Simulation summary

Formula, Symmetry, System, Functional, Remark, Result
GaInNSb, P3m1, -, PBEsol, -, density of states within about 0.2 eV of the Fermi energy 0.215 states/eV per atom
MoSTe, R3m, -, optB88-vdW, -, E_form -0.42 eV per atom
H₄VZr, C2/m, lattice parameters set to ZrTiH₄ values, PBE, doubtful, total magnetic moment per atom 0.19 μB per atom
Cu3Au-type Pt₃Sc, -, -, AM05, doubtful, Fermi-surface average of vF 3.930 10⁵ m/s